First-principles data

a-In–Ga–Zn–O with cation ratio In:Ga:Zn = 10:1:1, O atom (bonded to 3 In; 1.61 Å from the defect) at interstitial H (charge -1; as a hydroxyl; nearest metals In at 2.6 Å, In at 2.6 Å, In at 2.8 Å, In at 2.9 Å and In at 3.0 Å) by LAK on r²SCAN geometries (remark: such values missed their lab check; a learned potential made the glass; it may ionize in a larger cell; metals trap two of the electrons, and in HSE06 such forms are almost never as stable as charge +1; includes a lasting rearrangement of the glass) => quadrupole coupling C_Q of ¹⁷O 2.44 MHz
Ga2O3 in the amorphous state, O atom (neighbours Ga at 1.87 Å (which has 3 O), Ga at 1.87 Å (4 O), Ga at 1.94 Å (5 O); 2.42 Å from the defect) at an O vacancy (charge 0; the missing O was bonded to 3 Ga; nearest metals Ga at 1.3 Å, Ga at 1.7 Å, Ga at 3.0 Å, Ga at 3.2 Å and Ga at 3.3 Å), convolved with a 1 eV broadening function, energies calibrated on the observed peak of ZnO by r²SCAN with a full core hole (remark: not checked against measurements; a learned potential made the glass; includes a lasting rearrangement of the glass) => peak cross-section of the O K-edge absorption (1st of 4 peaks) 1.06 Mb, peak cross-section of the O K-edge absorption (2nd of 4 peaks) 0.80 Mb, peak cross-section of the O K-edge absorption (3rd of 4 peaks) 0.81 Mb, peak cross-section of the O K-edge absorption (4th of 4 peaks) 0.49 Mb
gaseous VCl4 by ωB97M-V//PBE0-D3(BJ) => ground-state spin multiplicity 2
gas-phase reaction InH2(SMe) → InH + MeSH by transition-state theory on r²SCAN-D4//PBE0-D3(BJ) (remark: not checked against measurements) => log10 of the high-pressure rate constant in s⁻¹ (200 °C) -5.2, log10 of the high-pressure rate constant in s⁻¹ (300 °C) -2.0, log10 of the high-pressure rate constant in s⁻¹ (400 °C) 0.3
the gas-phase dissociative ionization e⁻ + FeH(CO) → FeH + CO⁺ + 2 e⁻ by PBE0-D3(BJ)//ωB97X-D3(BJ) (remark: not checked against measurements) => thermochemical threshold energy at 0 K 15.57 eV
bare CoSi2(111), ending in a Si-Co-Si trilayer, C atom (bonded to O and 2 C, and to Co of the surface) of intact adsorbed acetylacetone (enol), coverage 0.91 per nm² by r²SCAN ΔSCF on r²SCAN+rVV10 geometries (remark: not checked against measurements) => core-level C 1s binding-energy shift (relative to C bonded to O and 2 C in gaseous Hacac, 1.25, 1.43 and 1.50 Å from its heavy neighbours, after adding the adsorbate-free surface's work function) -2.27 eV, initial-state part of the C 1s shift (relative to C bonded to O and 2 C in gaseous Hacac, 1.25, 1.43 and 1.50 Å from its heavy neighbours, after adding the adsorbate-free surface's work function) 0.95 eV, final-state (screening) part of the C 1s shift (relative to C bonded to O and 2 C in gaseous Hacac, 1.25, 1.43 and 1.50 Å from its heavy neighbours, after adding the adsorbate-free surface's work function) -3.22 eV
water-induced Ge–H bond scission in the GeH(GeH3)2–H cluster model of Ge in aqueous media, adduct-free direct route in pure H₂O, 4 explicit waters in addition to the reactants by ωB97M-V/C-PCM//B3LYP-D4 (remark: this method missed its lab check; ωB97M-V's barriers for Ge and SiGe are far above those from measured etch rates) => Gibbs energy barrier at 25 °C (largest rise from the reactants or any minimum reached first) 205.6 kJ/mol, log10 of the Eyring rate per bond in s⁻¹ (25 °C, in pure water) -23.2
ruthenium adatom on tungsten (100) by transition-state theory on r²SCAN+rVV10 (remark: this method missed its lab check on barriers; the slab's magnetism may be an artefact) => rate per path of hopping in the second easiest direction (25 °C) 4e-16 s⁻¹, rate per path of hopping in the second easiest direction (100 °C) 1.5e-10 s⁻¹, rate per path of hopping in the second easiest direction (250 °C) 0.00035 s⁻¹, rate per path of hopping in the second easiest direction (400 °C) 1.2 s⁻¹
Mg+Si co-substituted rocksalt GaN (cation-site fractions: 8.33% Mg, 8.33% Si), no applied stress, one SQS realization with cell contents Ga40Mg4Si4N48 by PBEsol (remark: the same calculation in r2SCAN+rVV10 missed its lab check) => energy relative to the wurtzite phase 717.4 meV per formula unit
Langmuir-Hinshelwood step hfac* + H2O2* → Hhfac* + OOH* on Rh(111), Hhfac: hexafluoroacetylacetone (enol), hfac: hexafluoroacetylacetonate by RPBE//rev-vdW-DF2 (remark: a lower minimum lies just before the saddle) => activation barrier from the separately adsorbed reactants 0.40 eV
perovskite superlattice with SrTiO3 and BaZrO3 layered parallel to the (001) plane, 3 and 1 cation planes in turn, stress-free, space group Pc, pseudocubic axes a ≤ b by LDA (remark: not checked against measurements) => lattice constant a 3.934 Å, lattice constant b 3.934 Å, lattice constant c 3.932 Å, volume per formula unit 60.85 Å³, mean bond angle at the anions that join octahedra 168.0 degrees, largest deviation of a cell angle from 90° 0.1 degrees
unsupported (011) nanosheet comprising 8 cationic layers of orthorhombic Pca21-Hf0.5Zr0.5O2, polar c axis, alternating Hf and Zr planes, 1×2 supercell, 1 F⁻ adsorbed on the positive surface and 1 O replaced by F on the negative surface per 75 Å² cell by r²SCAN+rVV10 (remark: not checked against measurements) => mean bond length of F bound to 1 cation (at the polarization's positive face) 1.91 Å, mean Bader charge of F bound to 1 cation (at the polarization's positive face) -0.70 e, mean bond length of O bound to 2 cations (at the polarization's positive face) 2.00 Å, mean Bader charge of O bound to 2 cations (at the polarization's positive face) -1.25 e, mean bond length of O bound to 3 cations (at the polarization's positive face) 2.13 Å, mean Bader charge of O bound to 3 cations (at the polarization's positive face) -1.31 e